product complex of the gas-phase reaction CoCp2 + Si(OH)4 → Co(OSi(OH)3)Cp + CpH, doublet; second reactant: a molecular model of a silanol, in a model with no Si-H; surface modeled: silica by ωB97X-D3(BJ) => Co–C distance (bond broken in the reaction) 2.11 Å, MBO of the Co–C bond that breaks in the reaction 1.08, H–O distance (bond broken in the reaction) 4.55 Å, MBO of the H–O bond that breaks in the reaction 0.00, Co–O separation for the bond created by the reaction 1.84 Å, bond order (Mayer) of the Co–O bond formed on going from reactants to products 0.69
gaseous Co(CO)2(NO)(OH2) by PBE0-D3(BJ) => Co-C bond length (central atom to ligand) 1.804 Å, Co-N bond length (central atom to ligand) 1.693 Å, Co-O bond length (central atom to ligand) 2.172 Å, central Co atomic charge from intrinsic atomic orbitals 0.74 e, net atomic charge of the central cobalt atom by Bader partitioning 0.81 e